## InAs (F-43m) with Ga on 6.25% of the In sites (1.1×10²¹ cm⁻³), periodic array of neutral dopants, at the undoped r2SCAN+rVV10 lattice, no spin-orbit coupling
HSE06 on r2SCAN geometries results
remark: not checked against measurements
dopant scattering potential for electrons (rms matrix element times cell volume, between states 1.03 Å⁻¹ apart and 1.19 eV from the band edge): 29 eV Å³

## amorphous Al2O3, reaction Al-O + CH3OH → Al-OCH3 + H-O of one molecule with one Al-O bond, at one 1.81 Å bond picked as typical, with the attacked Al bonded to 4 O, and the leaving O to 4 Al at angles of 105°, 106° and 109° to the bond, before the molecule comes
r2SCAN+rVV10 results
remark: a learned potential made the glass
Bader charge of the attacked Al: 2.48 e
Bader charge of the leaving O: -1.70 e

## gas-phase reaction CH2CHNH2 → CH2CH + NH2
PBE0-D3(BJ) results
remark: not checked against measurements
reaction enthalpy at 298 K: 428.3 kJ/mol
reaction entropy at 298 K and 1 bar: 163 J/(mol K)

## single gas-phase pair of neutral Y and Pt atoms, lowest-energy electronic solution found, classical scattering integral over the repulsive part of the pair potential, energy as ECM
scalar-relativistic LDA results
remark: not checked against measurements
momentum-transfer cross section (at 100 eV): 4.88 Å²
momentum-transfer cross section (at 300 eV): 3.30 Å²
momentum-transfer cross section (at 1000 eV): 1.94 Å²
momentum-transfer cross section (at 3000 eV): 1.08 Å²

## In2O3(111) (bixbyite, clean surface), C atom (in C3H9Si; bonded to 3 H and Si; C-Si 1.86 Å; one of 2 alike) of the adsorbed product of the step SiMe3(NMe2) → SiMe3* + NMe2*, 0.56 nm⁻² coverage
HSE06 ΔSCF on r2SCAN+rVV10 geometries results
remark: not checked against measurements; the product may have lower forms
core-level C 1s binding-energy shift (relative to C bonded to 3 H and Si in gaseous SiMe3(NMe2)): -0.62 eV

## cubic TaC [No. 225], O_i defect, lowest-energy site, O coordinated by 1 C, relative to gas-phase O2
r²SCAN results
remark: not checked against measurements
solution energy (without zero-point energy): 1.99 eV
solution energy (with zero-point energy): 2.06 eV

## bare Cu(111), reaction RuO4 → RuO4* (between the inhibitors) at a full inhibitor layer of butanoic acid (bound by nPrCOOH → C4H7O2* + ½ H2; 6.1 per nm²), less one molecule per cell,, 1.48 nm² cell
optB88-vdW//r2SCAN+rVV10 results
remark: not checked against measurements; the inhibitors move aside, over an unknown barrier
reaction energy (from the separated reactants to the adsorbed products): -2.24 eV

## WO(NH2)⁻ formation through loss of neutral NH2 in DEA to gaseous WO(NH2)2
B2GP-PLYP-D3(BJ)//ωB97X-D3(BJ) results
remark: not checked against measurements; a ground state's spin is unsure
thermochemical threshold energy at 0 K: 3.49 eV